Computed values

Calculations on an aluminum–boron defect pair (Al_{Mg}–B_{Mg}) in magnesia (MgO) (charge +1, spin 1/2, about Cs symmetry, nucleus: Mg with 6 O at 2.04 to 2.12 Å and 1 B at 2.53 Å, 2.53 Å from the atom with the most spin) with PBEsol on HSE06 geometries yield a magnesium-25 quadrupole coupling constant eQV_zz/h of -1.13 MHz and an atomic spin population (Voronoi partitioning) of 0.009 electrons.
With PBEsol on HSE06 geometries, we obtain for magnesium incorporated on the aluminum sublattice (Mg_{Al}) in theta-aluminium oxide (charge +1, spin 1, on the Al site with 6 O at a mean 1.93 Å, about Cs symmetry, nucleus: Mg with 6 O at 1.94 to 2.12 Å, part of the defect, 2.11 Å from the atom with the most spin) a magnesium-25 quadrupole coupling constant eQV_zz/h of -7.32 MHz and an atomic spin population (Voronoi partitioning) of -0.005 electrons.
Calculations on Mg on Hf's site next to Mg on Hf's site in HfO2 (Pca21) (charge -1, spin 1/2, about C1 symmetry, nucleus: Mg with 7 O at 1.95 to 2.35 Å, part of the defect, 2.06 Å from the atom with the most spin) with r2SCAN on HSE06 geometries (remark: this charge is never the stable one; the electron may be partly the host's own; the sign means little, as η is near 1) yield a magnesium-25 quadrupole coupling constant eQV_zz/h of 6.18 MHz.
With PBEsol on HSE06 geometries, we obtain for Li on Al's site next to Mg on Al's site in wurtzite AlN (P63mc) (charge -1, spin 1, about Cs symmetry, nucleus: Mg with 4 N at 2.01 to 2.05 Å, part of the defect, 2.02 Å from the atom with the most spin) a magnesium-25 quadrupole coupling constant eQV_zz/h of 5.93 MHz and an atomic spin population (Voronoi partitioning) of 0.005 electrons.
With r2SCAN on HSE06 geometries, we obtain for an aluminum–magnesium defect pair (Al_{Si}–Mg_{Si}) in beta-trisilicon tetranitride (charge 0, spin 1/2, about C1 symmetry, nucleus: Mg with 4 N at 1.91 to 2.05 Å, part of the defect, 2.05 Å from the atom with the most spin) a magnesium-25 quadrupole coupling constant eQV_zz/h of -16.7 MHz and an atomic spin population (Voronoi partitioning) of -0.004 electrons.
Calculations on an aluminum–magnesium defect pair (Al_{Ti}–Mg_{Ti}) in rutile titania (P4_2/mnm) (charge 0, spin 1/2, about C1 symmetry, nucleus: Mg with 6 O at 1.99 to 2.29 Å, part of the defect, 2.98 Å from the atom with the most spin) with DD-PBE0 on HSE06 geometries (remark: a lower, rearranged state exists) yield a magnesium-25 quadrupole coupling constant eQV_zz/h of 8.51 MHz and an atomic spin population (Voronoi partitioning) of 0.006 electrons.
Calculations on Mg on B's site next to interstitial H in h-BN (P63/mmc) (at the measured lattice, charge +1, spin 1/2, about C1 symmetry, nucleus: Mg with 4 N at 1.96 to 2.12 Å and 1 H at 2.12 Å, part of the defect, 2.0 Å from the atom with the most spin) with r2SCAN on HSE06 geometries yield a magnesium-25 quadrupole coupling constant eQV_zz/h of -11.3 MHz and an atomic spin population (Voronoi partitioning) of 0.001 electrons.
With PBEsol on HSE06 geometries, we obtain for Mg on Si's site next to Si on C's site in 4H-SiC (P63mc) (4H polytype, charge -1, spin 1/2, on the quasi-cubic site of C and the quasi-cubic site of Si, about C3v symmetry, nucleus: Mg with 4 C at 2.03 to 2.41 Å and 4 Si at 2.40 to 2.64 Å, part of the defect, 2.4 Å from the atom with the most spin) a magnesium-25 quadrupole coupling constant eQV_zz/h of 18.8 MHz and an atomic spin population (Voronoi partitioning) of 0.072 electrons.
With r2SCAN on HSE06 geometries, we obtain for Mg on Zr's site next to Si on Zr's site in monoclinic ZrO2 (P21/c) (charge -1, spin 1/2, about C1 symmetry, nucleus: Mg with 7 O at 2.04 to 2.42 Å, part of the defect, 4.79 Å from the atom with the most spin) (remark: this charge is never the stable one) a magnesium-25 quadrupole coupling constant eQV_zz/h of 4.73 MHz and an atomic spin population (Voronoi partitioning) of 0.001 electrons.
With PBEsol on HSE06 geometries, we obtain for a magnesium–tantalum defect pair (Mg_{Hf}–Ta_{Hf}) in hafnium zirconate (HfZrO4) (Pc) (polar orthorhombic phase, Hf and Zr in alternate (001) planes, charge -2, spin 1/2, about C1 symmetry, nucleus: Mg with 6 O at 2.07 to 2.30 Å, part of the defect, 3.59 Å from the atom with the most spin) (remark: the sign means little, as η is near 1) a magnesium-25 quadrupole coupling constant eQV_zz/h of -4.79 MHz.
With DFT-HSE06, we obtain for a magnesium–silicon defect pair (Mg_{C}–Si_{C}) in cubic diamond (carbon) (charge -1, spin 1/2, about Cs symmetry, nucleus: Mg with 9 C at 1.80 to 2.22 Å and 1 Si at 2.22 Å, part of the defect, 1.8 Å from the atom with the most spin) a magnesium-25 quadrupole coupling constant eQV_zz/h of -16.8 MHz, an asymmetry parameter of the electric-field-gradient (EFG) tensor of 0.06, an atomic spin population (Voronoi partitioning) of 0.025 electrons, a spin-up minus spin-down s occupation in the atom's PAW sphere of -0.002 electrons, an integrated p spin density inside the atomic PAW sphere of 0.011 electrons and an atomic d spin population ρd (PAW sphere) of 0.019 electrons.
Calculations on Fe on Ga's site next to Mg on Ga's site in β-Ga2O3 (C2/m) (charge +1, spin 3/2, on the Ga site with 6 O at a mean 2.00 Å and the Ga site with 6 O at a mean 2.00 Å, about C1 symmetry, nucleus: Mg with 6 O at 1.97 to 2.20 Å, part of the defect, 3.08 Å from the atom with the most spin) with DFT-HSE06 (remark: the ground state is unsure; the sign means little, as η is near 1) yield a magnesium-25 quadrupole coupling constant eQV_zz/h of 8.39 MHz and an asymmetry parameter of the electric-field-gradient (EFG) tensor of 0.96.